First-principles data

Q: What does r2SCAN-D4//ωB97X-D3(BJ) give for the gas-phase ligand exchange Ir(acac)(cod) + BCl3 → Ir(cod)Cl + BCl2OC(CH3)(CHC(CH3)(O)) (acac: acetylacetonate, cod: 1,5-cyclooctadiene) (remark: not checked against measurements)?
A: The enthalpy of the singlet transition state for step 1 of 2 relative to the separated reactants at 298 K is 2.8 kJ mol⁻¹.